Computed values

r2SCAN run on interstitial metal atom, Mn, in a-SiN:H with hydrogen concentration of 20 at.%, charge state 0, averaged over the lowest-energy site in each cell (remark: the glass is a bond-switching model; the guest binds to a flaw of the glass in some cells) finished: QB(Mn) = 1.33 e, M_tot = 5 μ_B
r2SCAN run on an extra Mn atom in amorphous Si3N4, charge +1, mean over cells (remark: a learned potential made the glass) finished: Bader charge of Mn at the transition state of migration = 1.07 e, total magnetic moment at the transition state of migration = 4 μ_B, nearest-neighbor distance of Mn at the transition state of migration = 1.93 angstrom, glass strain energy at the top of the migration barrier = 3.50 eV
r2SCAN run on ditungsten carbide (No. 162), interstitial Mn (Mn_i) diffusion finished: Q_Bader(Mn), lowest-energy state = 0.23 e, Mn magnetic moment in the lowest-energy configuration = 2.07 μ_B, relaxation volume Ω_rel of the lowest-energy state = 10.9 Å^3, closest Mn-C contact in the lowest-energy structure = 2.07 angstrom, closest Mn-W contact in the lowest-energy structure = 2.44 angstrom
r2SCAN run on TiSi (Pnma), Mn migration by the vacancy mechanism, on Ti's site, paired with a vacancy of Ti, axes b < c < a finished: Q_Bader(Mn), lowest-energy state = 0.55 e, Mn magnetic moment in the lowest-energy configuration = 3.15 μ_B, relaxation volume Ω_rel of the lowest-energy state = -4.1 Å^3, closest Mn-Si contact in the lowest-energy structure = 2.52 angstrom, closest Mn-Ti contact in the lowest-energy structure = 3.22 angstrom